DFT results

Formula	System	Functional	Remark	Core-level Zr 3d5/2 binding-energy shift (relative to the substrate's own line) [eV]
surface-hydroxylated m-ZrO₂(1̄11) (4.5 OH_br/nm²)	surface Zr atom (bonded to 6 O, and to O of the adsorbate; 1.2 Å below the adsorbate-free surface's top heavy atom) beside intact adsorbed Hf(MeCp)2Me(OMe), coverage 0.75 per nm²	PBEsol ΔSCF on r2SCAN+rVV10 geometries	its lab check passed, but had no case like this; less sure for a transition metal in a compound	0.31